{"compound": "Ti2Ta4Ga3C3", "space_group": "C2/c", "method": "DFT-r2SCAN", "electrons per atom (filled shells, Ga 4p)": 2.3, "band centre from the Fermi level (filled shells, Ga 4p) [eV]": -3.24, "electrons per atom (filled shells, C 2p)": 3.3, "band centre from the Fermi level (filled shells, C 2p) [eV]": -4.79}
{"compound": "ScMgCu4Sn2", "space_group": "P4/mmm", "method": "DFT-r2SCAN", "electrons per atom (filled shells, Sc 3d)": 2.2, "band centre from the Fermi level (filled shells, Sc 3d) [eV]": -2.34, "electrons per atom (filled shells, Cu 3d)": 9.8, "band centre from the Fermi level (filled shells, Cu 3d) [eV]": -3.77, "electrons per atom (filled shells, Sn 5s)": 1.5, "band centre from the Fermi level (filled shells, Sn 5s) [eV]": -8.62}
{"compound": "Sc6AsO12", "space_group": "R-3", "method": "DFT-r2SCAN", "electrons per atom (filled shells, O 2p)": 4.9, "band centre from the Fermi level (filled shells, O 2p) [eV]": -2.08}
{"compound": "Y2CoSn4", "space_group": "Amm2", "method": "DFT-r2SCAN", "electrons per atom (filled shells, Sn 5p)": 2.8, "band centre from the Fermi level (filled shells, Sn 5p) [eV]": -2.99}
{"compound": "6-manganese tetraphosphide", "space_group": "P-1", "method": "DFT-r2SCAN", "electrons per atom (filled shells, Mn 3d)": 6.2, "band centre from the valence band top (filled shells, Mn 3d) [eV]": -1.85, "electrons per atom (filled shells, P 3p)": 3.4, "band centre from the valence band top (filled shells, P 3p) [eV]": -4.97}
{"compound": "BaAs", "space_group": "Immm", "method": "r2SCAN+rVV10", "electrons per atom (filled shells, Ba 5p)": 6.0, "band centre from the valence band top (filled shells, Ba 5p) [eV]": -13.76, "electrons per atom (filled shells, As 4s)": 1.8, "band centre from the valence band top (filled shells, As 4s) [eV]": -10.05, "electrons per atom (filled shells, As 4p)": 4.5, "band centre from the valence band top (filled shells, As 4p) [eV]": -2.07}
{"compound": "C12H16Cl2MnN2O3", "space_group": "P-1", "method": "r2SCAN+rVV10", "electrons per atom (filled shells, C 2p)": 2.6, "band centre from the valence band top (filled shells, C 2p) [eV]": -5.99, "electrons per atom (filled shells, O 2p)": 4.8, "band centre from the valence band top (filled shells, O 2p) [eV]": -5.48, "electrons per atom (filled shells, Cl 3p)": 5.7, "band centre from the valence band top (filled shells, Cl 3p) [eV]": -2.77}
{"compound": "SnH3F9", "space_group": "Cc", "method": "r2SCAN+rVV10", "electrons per atom (filled shells, F 2p)": 5.4, "band centre from the valence band top (filled shells, F 2p) [eV]": -2.36}
{"compound": "Ta3CAs", "space_group": "Cmcm", "method": "DFT-r2SCAN", "electrons per atom (filled shells, Ta 5d)": 4.0, "band centre from the Fermi level (filled shells, Ta 5d) [eV]": -3.57, "electrons per atom (filled shells, C 2p)": 3.3, "band centre from the Fermi level (filled shells, C 2p) [eV]": -5.23, "electrons per atom (filled shells, As 4s)": 1.5, "band centre from the Fermi level (filled shells, As 4s) [eV]": -13.13}
{"compound": "Sr3NiAu", "space_group": "C2/m", "method": "DFT-r2SCAN", "electrons per atom (filled shells, Ni 3d)": 9.1, "band centre from the Fermi level (filled shells, Ni 3d) [eV]": -1.69, "electrons per atom (filled shells, Au 5d)": 9.9, "band centre from the Fermi level (filled shells, Au 5d) [eV]": -4.66}
{"compound": "LaTiTaO6", "space_group": "C2", "method": "DFT-r2SCAN", "electrons per atom (filled shells, Ta 5d)": 2.3, "band centre from the valence band top (filled shells, Ta 5d) [eV]": -3.40, "electrons per atom (filled shells, O 2p)": 4.8, "band centre from the valence band top (filled shells, O 2p) [eV]": -1.90}
{"compound": "ThPt4Ge12", "space_group": "Im-3", "method": "DFT-r2SCAN", "electrons per atom (filled shells, Ge 4s)": 1.4, "band centre from the Fermi level (filled shells, Ge 4s) [eV]": -8.26, "electrons per atom (filled shells, Ge 4p)": 2.6, "band centre from the Fermi level (filled shells, Ge 4p) [eV]": -3.25}
{"compound": "SrPa2Se6", "space_group": "P-31m", "method": "r2SCAN+rVV10", "electrons per atom (filled shells, Pa 6d)": 2.7, "electrons per atom (filled shells, Pa 5f)": 1.7, "band centre from the valence band top (filled shells, Pa 5f) [eV]": -0.89, "electrons per atom (filled shells, Se 4p)": 4.5, "band centre from the valence band top (filled shells, Se 4p) [eV]": -1.49}
{"compound": "RbNa2AsO4", "space_group": "I-42m", "method": "DFT-r2SCAN", "electrons per atom (filled shells, Rb 4p)": 6.0, "band centre from the valence band top (filled shells, Rb 4p) [eV]": -8.63, "electrons per atom (filled shells, As 4s)": 0.5, "band centre from the valence band top (filled shells, As 4s) [eV]": -7.08, "electrons per atom (filled shells, As 4p)": 1.2, "band centre from the valence band top (filled shells, As 4p) [eV]": -3.64}
{"compound": "tetragonal ammonium dihydrogen phosphate", "method": "DFT-r2SCAN", "electrons per atom (filled shells, N 2p)": 4.2, "band centre from the valence band top (filled shells, N 2p) [eV]": -6.47, "electrons per atom (filled shells, H 1s)": 0.4, "band centre from the valence band top (filled shells, H 1s) [eV]": -6.71, "electrons per atom (filled shells, P 3p)": 1.1, "band centre from the valence band top (filled shells, P 3p) [eV]": -4.73}
{"compound": "LaMg3As3", "space_group": "R-3", "method": "r2SCAN+rVV10", "electrons per atom (filled shells, La 5d)": 1.9, "electrons per atom (filled shells, La 4f)": 0.2, "band centre from the valence band top (filled shells, La 4f) [eV]": -1.10, "electrons per atom (filled shells, As 4s)": 1.7, "band centre from the valence band top (filled shells, As 4s) [eV]": -9.91, "electrons per atom (filled shells, As 4p)": 4.6}